Task: estimate the GGA-PBEsol result for cubic MgZrPdGa (F4̄3m).
Answer: DOS within ~0.2 eV of EF 0.404 states/eV per atom, ⟨vF⟩ 5.582 10⁵ m/s, Voigt–Reuss–Hill shear modulus 36.83 GPa, VRH Young's modulus 99.78 GPa, single-crystal elastic constant C11 136.0 GPa and single-crystal elastic constant C12 103.6 GPa

Task: estimate the DFT-LDA result for rhombohedral Li₂TlSbBr₆ (R3̄).
Answer: directionally averaged hole effective mass (harmonic mean) 0.466 m_e

Task: estimate the GGA-PBEsol result for Mg3HgO4 (P-43m) (remark: without LO-TO splitting).
Answer: highest optical phonon frequency at Γ 508 cm^-1

Q: What does r²SCAN give for orthorhombic HfRhPt (Imm2) (on the lattice of TaRhPt)?
A: The bulk resistivity at room temperature is 20.7 μΩ·cm.

Task: estimate the r²SCAN result for orthorhombic GaAl₄PAs₄ (Imm2).
Answer: distance from Ga to its farthest first-shell neighbor 2.456 angstrom

Q: What does GGA-PBEsol give for monoclinic Lu₂C₃N₆ (C2/m)?
A: The calculated E_gap is 2.30 eV.

Q: What does DFT-LDA give for rhombohedral Mo₂SSeTe₂ (R3m)?
A: The single-crystal elastic constant C13 is 20.22 GPa, the single-crystal elastic constant C33 is 54.54 GPa, the single-crystal elastic constant C44 is 23.77 GPa and the Poisson's ratio (Hill) is 0.214.

Task: estimate the GGA-PBEsol result for cubic MnIrCoPb (F4̄3m) (at 12 GPa).
Answer: softest optical mode frequency at q = 0 (negative if unstable) 168.9 cm^-1